compound	symmetry	case	method	result
Al<sub>2</sub>Ta<sub>3</sub>Ti<sub>3</sub>C<sub>4</sub>	#164	-	rev-vdW-DF2	volume per atom 12.9 Å^3/atom
ordered Ge<sub>0.5</sub>Si<sub>0.5</sub>O<sub>2</sub>	#65	shear strain of +3% between the [001] and [010] directions	GW (G0W0 from PBE)	computed smallest direct gap 5.034 eV
ordered Ba<sub>0.5</sub>Sr<sub>0.5</sub>PbO<sub>3</sub>	#225	keeping the BaSrTi<sub>2</sub>O<sub>6</sub> lattice	DFT (PBEsol)	K<sub>0</sub> 332 GPa
ZrMoN2	P4/mmm	on the lattice of ZrHfN2	MACE-MPA-0 (machine-learned potential)	C<sub>44</sub> 61.54 GPa; ν (Hill average) 0.317; longitudinal wave speed c<sub>L</sub> in a polycrystal 6.421 km s⁻¹; shear sound speed (polycrystalline) 3.323 km s⁻¹; Debye temperature (elastic) 484.5 K